| Compound | Space group | Theory | Formation energy per atom [eV per atom] | expt. |
|---|---|---|---|---|
| monoclinic LiYCSe | C2/m | r2SCAN+rVV10 | -1.24 | - |
| tetragonal MgCdSi2As4 | I-4 | r2SCAN+rVV10 | -0.30 | - |
| ScZr | Pmma | r2SCAN+rVV10 | 0.01 | - |
| hexagonal LaF3 | P63/mmc | DFT-PBEsol | -4.15 | LaF3 (P-3c1): formation enthalpy = -405 kcal/mol, or -4.39 eV/atom (298 K) |
| trigonal Ag2PtCl6 | P-31m | r2SCAN+rVV10 | -0.68 | Ag2PtCl6 (Fm-3m): formation enthalpy = -527 kJ/mol (single crystal, 298 K) |
| trigonal Cd3SCl4 | P3m1 | r2SCAN+D4 | -1.24 | - |
| orthorhombic BaAu2Po2 | Imm2 | r2SCAN+rVV10 | -0.55 | - |
| rhombohedral NaSnBr3 | R3c | r2SCAN+rVV10 | -1.19 | - |